Computed values

At the HISS level, a germanium substitutional on titanium (Ge_Ti) in anatase TiO2 (M_tot = 1 μ_B at q = +1, M_tot = 0 μ_B at q = 0) (remark: from an extrapolated curve; such barriers missed their lab check, and real ones can be far lower) shows an electron capture barrier from Marcus theory (initial charge state +1) of 0.42 eV.

According to DFT-r2SCAN, Te on O's site in bixbyite In2O3 (space group Ia-3) (net spin 0 μB at charge +6 and 1 μB at charge +5, in a metastable form at charge +6) (remark: it has rearranged away from the named sites; a lower state was found; one charge is never the lowest (negative U); an unsure charge correction; one vibration describes it poorly; the host also self-traps holes; from an extrapolated curve; such barriers missed their lab check, and real ones can be far lower) has a nonradiative hole capture barrier in the Marcus approximation, charge state +5 before capture of 0.15 eV.

According to DD-r²SCAN, the vacancy–vacancy complex (V_Ge–V_Ge) in zincblende SiGe (chemically ordered alloy, total spin moment of 0 μ_B in the 0 charge state and 1 μ_B in the -1 charge state) (remark: the same atoms are lower as another defect; the spin is unsure; may be a broken-symmetry spin state; such barriers missed their lab check, and real ones can be far lower) has a nonradiative hole capture barrier in the Marcus approximation, charge state -1 before capture of 0.07 eV.

At the DFT-r2SCAN level, an iron substitutional on tin (Fe_Sn) in rutile SnO2 (M_tot = 3 μ_B at q = +1, M_tot = 4 μ_B at q = 0) (remark: a lower electronic state was found; such barriers missed their lab check, and real ones can be far lower) shows an electron capture barrier from Marcus theory (initial charge state +1) of 0.08 eV, a classical h⁺ capture barrier (CCD curve crossing, q_initial = 0) of 0.03 eV and a nonradiative hole capture barrier in the Marcus approximation, charge state 0 before capture of 0.03 eV.

At the HISS level, a rhodium substitutional on hafnium (Rh_Hf) in HfZrO4 (space group Pc) (spin-polarized, total moment 1 μB at charge state -2 and 0 μB at charge state -3, not the lowest-energy structure but a metastable one at charge state -2) (remark: the host also self-traps holes; such barriers missed their lab check, and real ones can be far lower) shows a nonradiative hole capture barrier in the Marcus approximation, charge state -3 before capture of 2.16 eV.

At the HISS level, a carbon substitutional on oxygen (C_O) in o-HfO2 (space group Pca21) (oxygen site having 4 hafnium neighbours, mean distance 2.18 Å, excess of spin-up over spin-down worth 0 μB at charge +2 and 1 μB at charge +1, charge +1 relaxed to a metastable form) (remark: it has rearranged away from the named sites; such barriers missed their lab check, and real ones can be far lower) shows an electron capture barrier from Marcus theory (initial charge state +2) of 0.05 eV.

At the DFT-HSE06 level, the vacancy–fluorine complex (V_Ga–F_i) in GaN (M_tot = 2 μ_B at q = 0, M_tot = 1 μ_B at q = -1) (remark: the same atoms are lower as another defect; the spin is unsure; other motions may carry the capture; the carrier moves to other atoms on the way, and a lower barrier may exist; the carrier changes its orbital on the way; such barriers missed their lab check, and real ones can be far lower) shows a nonradiative hole capture barrier in the Marcus approximation, charge state -1 before capture of 0.47 eV.

According to DFT-HSE06, Sn on C's site next to interstitial H in C (space group Fd-3m) (net spin 1 μB at charge 0 and 0 μB at charge -1) (remark: the pair isn't bound at some charges; such barriers missed their lab check, and real ones can be far lower) has an electron capture barrier from Marcus theory (initial charge state 0) of 1.13 eV.

According to DFT-r2SCAN, K on Al's site in wurtzite AlN (space group P63mc) (net spin 1 μB at charge -1 and 0 μB at charge -2) (remark: other motions may carry the capture; the carrier moves to other atoms on the way, and a lower barrier may exist; such barriers missed their lab check, and real ones can be far lower) has a nonradiative hole capture barrier in the Marcus approximation, charge state -2 before capture of 0.42 eV.

According to DFT-r2SCAN, an antimony substitutional on indium (Sb_In) in InP (M_tot = 0 μ_B at q = +2, M_tot = 1 μ_B at q = +1) (remark: such barriers missed their lab check, and real ones can be far lower) has an electron capture barrier from Marcus theory (initial charge state +2) of 0.05 eV, a classical h⁺ capture barrier (CCD curve crossing, q_initial = +1) of 0.10 eV and a nonradiative hole capture barrier in the Marcus approximation, charge state +1 before capture of 0.09 eV.

According to DD-r²SCAN, a nickel substitutional on boron (Ni_B) in cubic BAs (M_tot = 2 μ_B at q = -1, M_tot = 1 μ_B at q = -2) (remark: such barriers missed their lab check, and real ones can be far lower) has an electron capture barrier from Marcus theory (initial charge state -1) of 0.01 eV.

According to DD-r²SCAN, N on C's site next to O on C's site in 4H-SiC (space group P63mc) (on the hexagonal site of C and the quasi-cubic site of C, net spin 0 μB at charge +1 and 1 μB at charge 0, in a metastable form at charge +1) (remark: one charge is never the lowest (negative U); other motions may carry the capture; the carrier changes its orbital on the way; from an extrapolated curve; such barriers missed their lab check, and real ones can be far lower) has a nonradiative hole capture barrier in the Marcus approximation, charge state 0 before capture of 1.01 eV.